Within BLYP, TaNbMo$_8$ (P$\bar{1}$, #2) (remark: doubtful: it includes the strain energy of another functional's geometry) is found to have an alloy formation enthalpy from the I4/m parent compounds TaMo$_4$ and NbMo$_4$ of 0.087 meV per atom.